Calculated properties

crystal & symmetry & system & lab value & functional & remark & energy of formation [eV/atom] \\
\hline
SnPd$_2$Mn & Fm$\bar{3}$m & - & - & MACE-MPA-0 (machine-learned potential) & - & -0.43 \\
Mn$_2$PdCoFe$_4$ & I4/mmm & - & - & PET-OMat-S (machine-learned potential) & - & 0.07 \\
Na3SeH & Pm-3m & - & - & PET-MAD-S 1.6 (machine-learned potential) & - & -0.84 \\
GaZnRu$_2$Cr & Pmmn & - & - & BEEF-vdW & doubtful: it includes the strain energy of another functional's geometry & -0.04 \\
Ir$_8$Mn & I4/mmm & - & - & PET-OMat-S (machine-learned potential) & - & -0.07 \\
GaAlBAs2P & P1 & P1 order with 50% unlike pairs & - & hybrid DFT (HSE06) & - & -0.26 \\
NbMnS$_4$ & P2/m & - & - & HSE06+D3(BJ) & doubtful: it includes the strain energy of another functional's geometry & -0.91 \\
Pd$_2$Co$_3$Si$_5$ & P4/mmm & - & - & r2SCAN+rVV10 & - & -0.25 \\
IrTiO$_4$ & Pmmm & - & - & optB88-vdW & doubtful: it includes the strain energy of another functional's geometry & -2.14 \\
Al$_7$Cu$_2$Co$_5$ & Cmmm & - & - & BEEF-vdW & doubtful: it includes the strain energy of another functional's geometry & -0.46 \\
C6H12CuN2O8 & P-1 & - & - & DFT (r2SCAN) & doubtful: it includes the strain energy of another functional's geometry & -0.60 \\
ordered InAs$_{0.5}$Sb$_{0.5}$ & Aem2 & - & - & DFT (r2SCAN) & - & -0.30 \\
NbAl$_2$Hf$_2$N$_5$ & R$\bar{3}$m & - & - & PET-OMat-S (machine-learned potential) & - & -1.32 \\
Cu$_2$AgNi$_2$ & I4mm & - & - & DFT-PBEsol & - & 0.10 \\
ferroelectric lithium tantalate & - & - & formation enthalpy -1419.2 kJ/mol (hexagonal, 298 K) & MACE-MPA-0 (machine-learned potential) & - & -2.88 \\
RuIr$_3$Te$_8$ & R$\bar{3}$ & - & - & hybrid DFT (HSE06) & doubtful: it includes the strain energy of another functional's geometry & -0.40 \\